DFT (PBEsol) predicts that a (001)-oriented surface of tetragonal TaTi2O6 in P4_2/mnm, tetragonal (8.9 Å slab) has an ionization energy of 3.70 eV.
hybrid DFT (HSE06) predicts that a (010)-oriented surface of monoclinic In5N2AsSb2 in Cm, monoclinic (6.0 Å slab) has an ionization energy of 5.19 eV.
GAM predicts that a (11-20)-oriented surface of hexagonal KZnP in P6_3/mmc, hexagonal (10.1 Å slab) has an ionization energy of 3.85 eV.
DFT (PBEsol) gives a (010)-oriented surface of monoclinic SnZnO2 in Pm, monoclinic (8.5 Å slab) an ionization energy of 4.57 eV.
DFT (PBEsol) predicts that the (001) surface of Rb4KI5 in I4/mmm (18.1 Å film) has an ionization energy of 5.64 eV.
DFT (r2SCAN) predicts that a (010)-oriented surface of monoclinic AgZnInSe3 in Cm, monoclinic (8.3 Å slab) has an ionization energy of 5.81 eV.
DFT (r2SCAN) predicts that the (110) surface of YCrO4 in I41/amd (5.0 Å film) has an ionization energy of 5.61 eV.
r2SCAN+D3(BJ) gives a (010)-oriented surface of monoclinic Ba2CaUO6 in P2_1/c, monoclinic (12.2 Å slab) an ionization energy of 4.89 eV.
DFT (r2SCAN) gives a (010)-oriented surface of monoclinic Cd2ZnS2Te in Cm, monoclinic (6.2 Å slab) an ionization energy of 5.86 eV.
DFT (PBEsol) gives a (010)-oriented surface of monoclinic Cd4ZnTe5 in Cm, monoclinic (4.5 Å slab) an ionization energy of 5.37 eV.
DFT (PBEsol) predicts that a (001)-oriented surface of orthorhombic Ag2SeO4 in Fddd, orthorhombic (9.4 Å slab) has an ionization energy of 6.29 eV.
hybrid DFT (HSE06) gives the (11-20) surface of Cs2PdTeO6 in P-3m1 (6.4 Å film) an ionization energy of 6.76 eV.
rVV10 predicts that a two-dimensional (2D) nanosheet of monoclinic HfZrTi2S8 in C2/m, monoclinic (2 ML) has an ionization energy of 6.28 eV.
DFT-LDA predicts that the (11-20) surface of CaAg2S2 in P-3m1 (6.2 Å film) has an ionization energy of 5.07 eV.
DFT (r2SCAN) gives a (100)-oriented surface of tetragonal CdZn3O4 in I-42m, tetragonal (9.4 Å slab) an ionization energy of 6.52 eV.
DFT (r2SCAN) gives a (001) film of BiAlO3 (about 10 Å thick (on the ordered crystal's own axes)) an ionization energy of 6.01 eV.